At the DFT (r2SCAN) level, tetragonal V2Os3 (I4/mmm, No. 139) shows a density of states N(E) averaged over approximately EF ± 0.4 eV of 0.735 states/eV per atom and a highest phonon frequency at q = 0 for the cell used in the calculation of 316.9 cm-1.
According to DFT-PBEsol, orthorhombic ZrMoW2N2 (Amm2, No. 38) has a volume of 13.0 Å³ per atom.